When AuCuSn (No. 139) is calculated with DFT-PBE, the average volume per atom is 18.7 Å3/atom.